## amorphous Al0.5B0.5O1.09N0.27 on GaN
r²SCAN with hybrid band edges results
remark: a learned potential made the glass
hole barrier: 0.581 eV

## amorphous HfO2/Ru3Zr interface
r²SCAN with HSE06 band edges results
remark: a learned potential made the glass; doubtful
hole barrier: 3.895 eV